Compound  Symmetry  Theory  Result
CaCu2Sb2  I4/mmm  r2SCAN  electric field gradient Vzz at Ca 0.35 ×10²¹ V/m²; EFG asymmetry (Ca) 0.00; abs(CQ) for Ca 0.341 MHz; Ca NQR frequency ν_NQR (highest line) 0.073 MHz; electric field gradient Vzz at Cu -0.25 ×10²¹ V/m²; EFG asymmetry (Cu) 0.00
As3GeSc4  Pm-3m  r2SCAN  enthalpy of formation -1.35 eV/atom